{"formula": "Al(CH3)2I adsorbed on the Al-terminated Al3Ta(110) surface", "xc": "optB88-vdW//rev-vdW-DF2", "remark": "the same calculation in rev-vdW-DF2 missed its lab check on binding energies; some starts fell apart, so it may be short-lived", "harmonic Gibbs free energy of adsorption at 10 Pa and 200 °C [eV]": -0.17, "harmonic Gibbs free energy of adsorption at 10 Pa and 300 °C [eV]": 0.12, "harmonic Gibbs free energy of adsorption at 10 Pa and 400 °C [eV]": 0.40}
{"formula": "Al(C2H5)3 on the mixed aluminum/cobalt-terminated CoAl (110) surface", "xc": "r2SCAN+rVV10//rev-vdW-DF2", "remark": "the same calculation in rev-vdW-DF2 missed its lab check on binding energies; some starts fell apart, so it may be short-lived; the slab's lower magnetic state isn't used", "harmonic Gibbs free energy of adsorption at 10 Pa and 200 °C [eV]": -0.47, "harmonic Gibbs free energy of adsorption at 10 Pa and 300 °C [eV]": -0.18, "harmonic Gibbs free energy of adsorption at 10 Pa and 400 °C [eV]": 0.11}
{"formula": "adsorbed Al(CH3)2Cl on Mo(110)", "xc": "optB88-vdW//rev-vdW-DF2", "remark": "the same calculation in rev-vdW-DF2 missed its lab check on binding energies; some starts fell apart, so it may be short-lived", "harmonic Gibbs free energy of adsorption at 10 Pa and 200 °C [eV]": -0.57, "harmonic Gibbs free energy of adsorption at 10 Pa and 300 °C [eV]": -0.28, "harmonic Gibbs free energy of adsorption at 10 Pa and 400 °C [eV]": 0.00}
{"formula": "CH2NH on the mixed hafnium/nitrogen-terminated HfN (100) surface", "xc": "RPBE//rev-vdW-DF2", "remark": "the same calculation in rev-vdW-DF2 missed its lab check on binding energies", "harmonic Gibbs free energy of adsorption at 10 Pa and 200 °C [eV]": -0.22, "harmonic Gibbs free energy of adsorption at 10 Pa and 300 °C [eV]": 0.04, "harmonic Gibbs free energy of adsorption at 10 Pa and 400 °C [eV]": 0.29}
{"formula": "MoO2I2(ads) on hex. MoSi2(10-11) (Si-term.)", "xc": "RPBE//rev-vdW-DF2", "remark": "the same calculation in rev-vdW-DF2 missed its lab check on binding energies", "harmonic Gibbs free energy of adsorption at 10 Pa and 200 °C [eV]": -0.21, "harmonic Gibbs free energy of adsorption at 10 Pa and 300 °C [eV]": 0.09, "harmonic Gibbs free energy of adsorption at 10 Pa and 400 °C [eV]": 0.39}
{"formula": "adsorbed CH3CH(CH3)OH on Ru(0001)", "xc": "optB88-vdW//rev-vdW-DF2", "remark": "the same calculation in rev-vdW-DF2 missed its lab check on binding energies", "harmonic Gibbs free energy of adsorption at 10 Pa and 200 °C [eV]": 0.26, "harmonic Gibbs free energy of adsorption at 10 Pa and 300 °C [eV]": 0.50, "harmonic Gibbs free energy of adsorption at 10 Pa and 400 °C [eV]": 0.75}
{"formula": "SiCl2 adsorbed on Sc/Si-terminated ScSi(010) (axes c < a < b)", "xc": "rev-vdW-DF2", "remark": "this method missed its lab check on binding energies", "harmonic Gibbs free energy of adsorption at 10 Pa and 200 °C [eV]": -1.96, "harmonic Gibbs free energy of adsorption at 10 Pa and 300 °C [eV]": -1.71, "harmonic Gibbs free energy of adsorption at 10 Pa and 400 °C [eV]": -1.47}
{"formula": "NO adsorbed on the Si-terminated TaSi2(10-12) surface", "xc": "r2SCAN+rVV10//rev-vdW-DF2", "remark": "the same calculation in rev-vdW-DF2 missed its lab check on binding energies; the surface itself rearranges", "harmonic Gibbs free energy of adsorption at 10 Pa and 200 °C [eV]": -1.64, "harmonic Gibbs free energy of adsorption at 10 Pa and 300 °C [eV]": -1.38, "harmonic Gibbs free energy of adsorption at 10 Pa and 400 °C [eV]": -1.13}
{"formula": "Al(CH3CH(CH2)CH3)2Cp adsorbed on Al-terminated γ-TiAl(110)", "xc": "rev-vdW-DF2", "remark": "this method missed its lab check on binding energies; some starts fell apart, so it may be short-lived", "harmonic Gibbs free energy of adsorption at 10 Pa and 200 °C [eV]": 0.66, "harmonic Gibbs free energy of adsorption at 10 Pa and 300 °C [eV]": 0.98, "harmonic Gibbs free energy of adsorption at 10 Pa and 400 °C [eV]": 1.29}
{"formula": "Ti(CH3)Cl3 on the Si-terminated C49-TiSi2(021) surface (a < c < b)", "xc": "rev-vdW-DF2", "remark": "this method missed its lab check on binding energies", "harmonic Gibbs free energy of adsorption at 10 Pa and 200 °C [eV]": 0.78, "harmonic Gibbs free energy of adsorption at 10 Pa and 300 °C [eV]": 1.01, "harmonic Gibbs free energy of adsorption at 10 Pa and 400 °C [eV]": 1.25}
{"formula": "AlH(CH3)F on the mixed aluminum/rhodium-terminated RhAl (110) surface", "xc": "rev-vdW-DF2", "remark": "this method missed its lab check on binding energies", "harmonic Gibbs free energy of adsorption at 10 Pa and 200 °C [eV]": -1.38, "harmonic Gibbs free energy of adsorption at 10 Pa and 300 °C [eV]": -1.11, "harmonic Gibbs free energy of adsorption at 10 Pa and 400 °C [eV]": -0.85}
{"formula": "cyclo[CH(SiCl3)CHCHCHCH]* on Si-terminated PtSi(011) (lattice axes b < a < c)", "xc": "optB88-vdW//rev-vdW-DF2", "remark": "the same calculation in rev-vdW-DF2 missed its lab check on binding energies", "harmonic Gibbs free energy of adsorption at 10 Pa and 200 °C [eV]": -0.68, "harmonic Gibbs free energy of adsorption at 10 Pa and 300 °C [eV]": -0.37, "harmonic Gibbs free energy of adsorption at 10 Pa and 400 °C [eV]": -0.06}